At the HSE06 ΔSCF on r2SCAN geometries level, a substitutional Mg impurity at the In site next to a substitutional N impurity at the P site (Mg<sub>In</sub>–N<sub>P</sub>) in zinc-blende indium phosphide (space group F-43m, no. 216) (charge -1, atom: Mg with 1 N at 2.10 Å and 3 P at 2.57 Å, part of the defect) (remark: such values missed their lab check, which had only other elements; one k-point can split like atoms by about 0.3 eV; the frozen core may make Mg's shifts 10 to 20% too large) shows a Mg 2p binding energy minus that of magnesium substituting for indium in charge state -1 of 0.34 eV.

At the HSE06 ΔSCF on r2SCAN geometries level, a substitutional Mg impurity at the Ga site next to the Ga self-interstitial (Mg<sub>Ga</sub>–Ga<sub>i</sub>) in beta-gallium oxide (charge 0, on the Ga site with 6 O at 1.94 to 2.08 Å, atom: Mg with 6 O at 1.90 to 2.24 Å and 1 Ga at 2.56 Å, part of the defect) (remark: such values missed their lab check, which had only other elements; the frozen core may make Mg's shifts 10 to 20% too large) shows a Mg 2p binding energy minus that of magnesium substituting for gallium in charge state -1 of 1.11 eV.